Computed values

Task: estimate the PBEsol with a finer k-mesh on r2SCAN+rVV10 geometries result for a shorted capacitor of wurtzite Al0.67Sc0.33N (0001) between Ti-ended TiN(111) electrodes (8 cation planes thick, ordered alloy with zigzag chains of the rarer cation, rock-salt TiN strained to fit the film, abrupt single-domain model, with 2/3 N added for each outermost cation at its top interface, polarized away from the top interface) (remark: not checked against measurements; the electrode is strained by up to 5.6%; an electrode reconstructed; includes any change in the interface's reconstruction).
Answer: energy change from the stoichiometric interface (relative to N2 at 0 K, uncorrected) -0.88 eV per N added